tetragonal-phase Hf0.5Zr0.5O2 (P42/nmc) with substitutional nitrogen on 3.12% of the anion sublattice and 1.56% of oxygen sites left empty as compensating vacancies, εxx = εyy = -2% referred to the polar phase's (001) plane, this phase's own lowest-energy orientation, one SQS realization, Hf16Zr16O61N2
functional: r2SCAN+rVV10
remark: this method missed its lab check
energy relative to the polar Pca21 film: 20.6 meV per formula unit

HfO2:Gd (Pca2₁, 12.5% cation-site substitution, 3.12% of O sites vacant for charge balance), εxx = εyy = -2% referred to the polar phase's (001) plane, this phase's own lowest-energy orientation, one SQS realization, Hf28Gd4O62
functional: PBEsol
remark: not checked against measurements
energy relative to the polar Pca21 film: -23.4 meV per formula unit

tetragonal polymorph of Hf0.5Zr0.5O2 (P42/nmc) with cerium replacing 12.5% of the host cations, εxx = εyy = 0% referred to the polar phase's (111) plane, this phase's own lowest-energy orientation, one SQS realization, Hf14Zr14Ce4O64
functional: r2SCAN+rVV10
remark: this method missed its lab check; the tetragonal cell is distorted, and is tetragonal only on average
energy relative to the polar Pca21 film: 30.2 meV per formula unit

(La, Ta):Hf0.5Zr0.5O2, antipolar orthorhombic Pbca, La/(all cations) = 6.25%, Ta/(all cations) = 6.25%, εxx = εyy = -2% referred to the polar phase's (001) plane, this phase's own lowest-energy orientation, one SQS realization, Hf14Zr14La2Ta2O64
functional: HSE06 on r2SCAN+rVV10 geometries
remark: not checked against measurements
energy relative to the polar Pca21 film: -41.2 meV per formula unit

HfO2:N in the monoclinic P21/c phase, N on 3.12% of the anion sublattice, compensating V_O on 1.56% of sites, epitaxially matched to polar-phase (111) at -2% in-plane biaxial strain, oriented to minimize its own energy, Hf32O61N2 cell
functional: PBEsol
remark: not checked against measurements; the monoclinic phase is strongly distorted
energy relative to the polar Pca21 film: 1.8 meV per formula unit

polar orthorhombic (Pca21) HfO2 with Lu on 6.25% of the cation sites and compensating vacancies on 1.56% of the O sites, clamped to the polar phase's (111) plane at +2% biaxial strain, in its own lowest orientation, one quasi-random Hf30Lu2O63 cell
functional: HSE06 on r2SCAN+rVV10 geometries
remark: not checked against measurements
energy relative to the polar Pca21 film: 0.1 meV per formula unit

Gd:ZrO2 in the antipolar Pbca phase, 12.5 cation% Gd, with compensating V_O on 3.12% of O sites, εxx = εyy = 0% referred to the polar phase's (001) plane, this phase's own lowest-energy orientation, one SQS realization, Zr28Gd4O62
functional: HSE06 on r2SCAN+rVV10 geometries
remark: not checked against measurements; a more distorted form of the stress-free polar phase is lower
energy relative to the polar Pca21 film: -9.2 meV per formula unit

monoclinic (P21/c) ZrO2 with Ga on 12.5% of the cation sites and compensating vacancies on 3.12% of the O sites, clamped to the polar phase's (001) plane at 0% biaxial strain, in its own lowest orientation, one quasi-random Zr28Ga4O62 cell
functional: r²SCAN
remark: not checked against measurements; the polar phase is strongly distorted
energy relative to the polar Pca21 film: -14.8 meV per formula unit